Computed values

## gas-phase reaction [ZnHF]2 → 2 ZnHF
a collision-limit estimate on r2SCAN-D4//PBE0-D3(BJ) results
remark: not checked against measurements
log10 of an upper bound on the high-pressure rate constant in s⁻¹ (200 °C): 2.5
log10 of an upper bound on the high-pressure rate constant in s⁻¹ (300 °C): 4.9
log10 of an upper bound on the high-pressure rate constant in s⁻¹ (400 °C): 6.6

## gas-phase reaction Ni(C2Me2)(CO)3 → Ni(CO)3 + butyne, C2Me2: 2-butyne, butyne: 2-butyne
a collision-limit estimate on PBE0-D3(BJ) results
remark: not checked against measurements
log10 of an upper bound on the high-pressure rate constant in s⁻¹ (200 °C): 11.4
log10 of an upper bound on the high-pressure rate constant in s⁻¹ (300 °C): 12.4

## gas-phase reaction MoO2F2 → MoOF2 + O
a collision-limit estimate on PBE0-D3(BJ) results
remark: not checked against measurements
log10 of an upper bound on the high-pressure rate constant in s⁻¹ (200 °C): -47.8
log10 of an upper bound on the high-pressure rate constant in s⁻¹ (300 °C): -36.3
log10 of an upper bound on the high-pressure rate constant in s⁻¹ (400 °C): -28.2

## gas-phase reaction Lu(OEt)3 → Lu(OEt)2 + OEt
a collision-limit estimate on r2SCAN-D4//PBE0-D3(BJ) results
remark: not checked against measurements
log10 of an upper bound on the high-pressure rate constant in s⁻¹ (200 °C): -28.2
log10 of an upper bound on the high-pressure rate constant in s⁻¹ (300 °C): -20.1
log10 of an upper bound on the high-pressure rate constant in s⁻¹ (400 °C): -14.4

## gas-phase reaction Se(nPr)Cl → SeCl + nPr
a collision-limit estimate on CCSD(T)//PBE0-D3(BJ) results
remark: not checked against measurements
log10 of an upper bound on the high-pressure rate constant in s⁻¹ (200 °C): -10.1
log10 of an upper bound on the high-pressure rate constant in s⁻¹ (300 °C): -5.1
log10 of an upper bound on the high-pressure rate constant in s⁻¹ (400 °C): -1.5

## gas-phase reaction PH2(OMe) → PH2 + OMe
a collision-limit estimate on ωB97M-V//PBE0-D3(BJ) results
remark: not checked against measurements
log10 of an upper bound on the high-pressure rate constant in s⁻¹ (200 °C): -18.1
log10 of an upper bound on the high-pressure rate constant in s⁻¹ (300 °C): -11.7
log10 of an upper bound on the high-pressure rate constant in s⁻¹ (400 °C): -7.2

## gas-phase reaction [Zr(SiH3)4]2 → 2 Zr(SiH3)4
a collision-limit estimate on ωB97M-V//PBE0-D3(BJ) results
remark: not checked against measurements; unsure, as CCSD(T) disagrees; a species has a lower, rearranged form
log10 of an upper bound on the high-pressure rate constant in s⁻¹ (200 °C): -20.6
log10 of an upper bound on the high-pressure rate constant in s⁻¹ (300 °C): -12.7
log10 of an upper bound on the high-pressure rate constant in s⁻¹ (400 °C): -7.2

## gas-phase reaction InH2(NMe2) → InH2 + NMe2
a collision-limit estimate on r2SCAN-D4//PBE0-D3(BJ) results
remark: not checked against measurements
log10 of an upper bound on the high-pressure rate constant in s⁻¹ (200 °C): -8.0
log10 of an upper bound on the high-pressure rate constant in s⁻¹ (300 °C): -3.4
log10 of an upper bound on the high-pressure rate constant in s⁻¹ (400 °C): -0.2

## gas-phase reaction SiH2(OMe2) → SiH2 + Me2O
a collision-limit estimate on ωB97M-V//PBE0-D3(BJ) results
remark: not checked against measurements
log10 of an upper bound on the high-pressure rate constant in s⁻¹ (200 °C): 7.8
log10 of an upper bound on the high-pressure rate constant in s⁻¹ (300 °C): 9.3
log10 of an upper bound on the high-pressure rate constant in s⁻¹ (400 °C): 10.4

## gas-phase reaction GaMe2(OH) → GaMe2 + OH
a collision-limit estimate on PBE0-D3(BJ) results
remark: not checked against measurements
log10 of an upper bound on the high-pressure rate constant in s⁻¹ (200 °C): -31.0
log10 of an upper bound on the high-pressure rate constant in s⁻¹ (300 °C): -22.5
log10 of an upper bound on the high-pressure rate constant in s⁻¹ (400 °C): -16.6

## the gas-phase reaction GaMe2(OiPr) → GaMe(OiPr) + Me
a collision-limit estimate on ωB97M(2)//PBE0-D3(BJ) results
remark: not checked against measurements
log10 of an upper bound on the high-pressure rate constant in s⁻¹ (200 °C): -17.1
log10 of an upper bound on the high-pressure rate constant in s⁻¹ (300 °C): -10.9
log10 of an upper bound on the high-pressure rate constant in s⁻¹ (400 °C): -6.6

## gas-phase reaction [Lu(NH2)3]2 → 2 Lu(NH2)3
a collision-limit estimate on ωB97M(2)//PBE0-D3(BJ) results
remark: not checked against measurements
log10 of an upper bound on the high-pressure rate constant in s⁻¹ (200 °C): -12.5
log10 of an upper bound on the high-pressure rate constant in s⁻¹ (300 °C): -6.8
log10 of an upper bound on the high-pressure rate constant in s⁻¹ (400 °C): -2.8